Computed values

Crystal & Space group & Theory & Result \\
\hline
RbSbTeO6 & P312 & Boltzmann equation in r²SCAN & wave-like tunneling fraction of the lattice thermal conductivity at room temperature from the Boltzmann transport equation with r2SCAN 1.82 %; lattice thermal conductivity anisotropy ratio κ$_{max}$/κ$_{min}$ at room temperature (BTE, r2SCAN) 7.39; minimum principal component of κ$_{ph}$(300 K) from the BTE at the r²SCAN level 1.17 W m⁻¹ K⁻¹; average relative linewidth ⟨Γ/ω⟩ at room temperature from the r2SCAN phonon Boltzmann equation 1.05 %; average κ$_{L}$ (r2SCAN, 300 K) 6.17 W m⁻¹ K⁻¹ \\
perovskite SmScO$_{3}$ & - & Boltzmann equation in r²SCAN & wave-like tunneling fraction of the lattice thermal conductivity at room temperature from the Boltzmann transport equation with r2SCAN 9.45 %; lattice thermal conductivity anisotropy ratio κ$_{max}$/κ$_{min}$ at room temperature (BTE, r2SCAN) 1.19; minimum principal component of κ$_{ph}$(300 K) from the BTE at the r²SCAN level 4.21 W m⁻¹ K⁻¹; average relative linewidth ⟨Γ/ω⟩ at room temperature from the r2SCAN phonon Boltzmann equation 2.64 %; average κ$_{L}$ (r2SCAN, 300 K) 4.58 W m⁻¹ K⁻¹ \\
monoclinic ScS$_{2}$ & C2/m, monoclinic & Boltzmann equation in r²SCAN & wave-like tunneling fraction of the lattice thermal conductivity at room temperature from the Boltzmann transport equation with r2SCAN 2.19 %; lattice thermal conductivity anisotropy κ$_{max}$/κ$_{min}$ at room temperature (r2SCAN) 2.64; smallest principal value of the lattice thermal conductivity tensor at room temperature calculated with the r²SCAN functional 3.80 W m⁻¹ K⁻¹; mean relative phonon linewidth at room temperature (r2SCAN) 1.6 %; mean κ$_{lat}$ at room temperature obtained by solving the phonon Boltzmann equation with r2SCAN force constants 7.77 W m⁻¹ K⁻¹ \\
cubic Mg$_{6}$SiO$_{8}$ & Fm$\bar{3}$m, cubic & Boltzmann equation in r²SCAN & wave-like tunneling fraction of the lattice thermal conductivity at room temperature from the Boltzmann transport equation with r2SCAN 4.36 %; lattice thermal conductivity anisotropy ratio κ$_{max}$/κ$_{min}$ at room temperature (BTE, r2SCAN) 1.00; minimum principal component of κ$_{ph}$(300 K) from the BTE at the r²SCAN level 16.98 W m⁻¹ K⁻¹; average relative linewidth ⟨Γ/ω⟩ at room temperature from the r2SCAN phonon Boltzmann equation 1.04 %; mean κ$_{lat}$ at room temperature obtained by solving the phonon Boltzmann equation with r2SCAN force constants 16.98 W m⁻¹ K⁻¹; r²SCAN κ$_{l}$,avg at room temperature and grain size d = 50 nm 9.1 W m⁻¹ K⁻¹ \\
tetragonal LiGaSe$_{2}$ & I$\bar{4}$2d, tetragonal & Boltzmann equation in r²SCAN+rVV10 & wave-like tunneling fraction of the lattice thermal conductivity at room temperature from the Boltzmann transport equation with r2SCAN 1.24 %; lattice thermal conductivity anisotropy ratio κ$_{max}$/κ$_{min}$ at room temperature (BTE, r2SCAN) 1.47; minimum principal component of κ$_{ph}$(300 K) from the BTE at the r²SCAN level 8.93 W m⁻¹ K⁻¹; average relative linewidth ⟨Γ/ω⟩ at room temperature from the r2SCAN phonon Boltzmann equation 0.89 %; mean κ$_{lat}$ at room temperature obtained by solving the phonon Boltzmann equation with r2SCAN force constants 10.34 W m⁻¹ K⁻¹ \\
rhombohedral ZnIn$_{4}$P$_{4}$S & R3m, rhombohedral & Boltzmann equation in r²SCAN+rVV10 & wave-like tunneling fraction of the lattice thermal conductivity at room temperature from the Boltzmann transport equation with r2SCAN 0.81 %; lattice thermal conductivity anisotropy ratio κ$_{max}$/κ$_{min}$ at room temperature (BTE, r2SCAN) 1.09; minimum principal component of κ$_{ph}$(300 K) from the BTE at the r²SCAN level 11.55 W m⁻¹ K⁻¹; average relative linewidth ⟨Γ/ω⟩ at room temperature from the r2SCAN phonon Boltzmann equation 1.49 %; isotropically averaged lattice contribution to the thermal conductivity at room temperature (vdW-corrected r2SCAN) 11.9 W m⁻¹ K⁻¹ \\
orthorhombic Sr$_{3}$As$_{4}$ & Fdd2, orthorhombic & Boltzmann equation in r²SCAN & wave-like tunneling fraction of the lattice thermal conductivity at room temperature from the Boltzmann transport equation with r2SCAN 9.11 %; lattice thermal conductivity anisotropy ratio κ$_{max}$/κ$_{min}$ at room temperature (BTE, r2SCAN) 1.11; smallest principal value of the lattice thermal conductivity tensor at room temperature calculated with the r²SCAN functional 1.56 W m⁻¹ K⁻¹; average relative linewidth ⟨Γ/ω⟩ at room temperature from the r2SCAN phonon Boltzmann equation 1.78 %; mean κ$_{lat}$ at room temperature obtained by solving the phonon Boltzmann equation with r2SCAN force constants 1.63 W m⁻¹ K⁻¹ \\
LiBeSb & P63mc & Boltzmann equation in r²SCAN & wave-like tunneling fraction of the lattice thermal conductivity at room temperature from the Boltzmann transport equation with r2SCAN 0.90 %; lattice thermal conductivity anisotropy ratio κ$_{max}$/κ$_{min}$ at room temperature (BTE, r2SCAN) 1.19; minimum principal component of κ$_{ph}$(300 K) from the BTE at the r²SCAN level 8.87 W m⁻¹ K⁻¹; average relative linewidth ⟨Γ/ω⟩ at room temperature from the r2SCAN phonon Boltzmann equation 2.18 %; average κ$_{L}$ (r2SCAN, 300 K) 9.4 W m⁻¹ K⁻¹ \\
rhombohedral InAlO$_{2}$ & R$\bar{3}$m, rhombohedral & Boltzmann equation in r²SCAN+rVV10 & wave-like tunneling fraction of the lattice thermal conductivity at room temperature from the Boltzmann transport equation with r2SCAN 0.41 %; average relative linewidth ⟨Γ/ω⟩ at room temperature from the r2SCAN phonon Boltzmann equation 0.92 % \\
orthorhombic ZrSnO$_{4}$ & Cmmm, orthorhombic & Boltzmann equation in r²SCAN & wave-like tunneling fraction of the lattice thermal conductivity at room temperature from the Boltzmann transport equation with r2SCAN 1.23 %; lattice thermal conductivity anisotropy ratio κ$_{max}$/κ$_{min}$ at room temperature (BTE, r2SCAN) 1.62; minimum principal component of κ$_{ph}$(300 K) from the BTE at the r²SCAN level 24.23 W m⁻¹ K⁻¹; average relative linewidth ⟨Γ/ω⟩ at room temperature from the r2SCAN phonon Boltzmann equation 1.28 %; mean κ$_{lat}$ at room temperature obtained by solving the phonon Boltzmann equation with r2SCAN force constants 29.77 W m⁻¹ K⁻¹ \\
monoclinic BaWN$_{3}$ & P2$_{1}$/c, monoclinic & Boltzmann equation in r²SCAN & wave-like tunneling fraction of the lattice thermal conductivity at room temperature from the Boltzmann transport equation with r2SCAN 7.78 %; lattice thermal conductivity anisotropy ratio κ$_{max}$/κ$_{min}$ at room temperature (BTE, r2SCAN) 1.92; minimum principal component of κ$_{ph}$(300 K) from the BTE at the r²SCAN level 2.01 W m⁻¹ K⁻¹; average relative linewidth ⟨Γ/ω⟩ at room temperature from the r2SCAN phonon Boltzmann equation 1.87 %; mean κ$_{lat}$ at room temperature obtained by solving the phonon Boltzmann equation with r2SCAN force constants 3.12 W m⁻¹ K⁻¹; r²SCAN κ$_{l}$,avg at room temperature and grain size d = 20 nm 1.68 W m⁻¹ K⁻¹ \\
DyInO3 & P63cm & Boltzmann equation in r²SCAN & wave-like tunneling fraction of the lattice thermal conductivity at room temperature from the Boltzmann transport equation with r2SCAN 4.30 %; lattice thermal conductivity anisotropy ratio κ$_{max}$/κ$_{min}$ at room temperature (BTE, r2SCAN) 1.16; smallest principal value of the lattice thermal conductivity tensor at room temperature calculated with the r²SCAN functional 11.62 W m⁻¹ K⁻¹; average relative linewidth ⟨Γ/ω⟩ at room temperature from the r2SCAN phonon Boltzmann equation 1.81 %; mean κ$_{lat}$ at room temperature obtained by solving the phonon Boltzmann equation with r2SCAN force constants 12.24 W m⁻¹ K⁻¹ \\